MgZnO2 (Pmc21) with 12.5% of the Zn sites occupied by W (2.6×10²¹ cm⁻³), ordered alloy, periodic array of neutral dopants, at the undoped r2SCAN lattice, site symmetry m, no spin-orbit coupling / LAK on r2SCAN geometries (remark: not checked against measurements; the host is distorted throughout the cell; another form is close in energy, and other methods may prefer it; one dopant per cell can't show mixed charge states) / number of free charge carriers in the host bands per impurity atom 0.00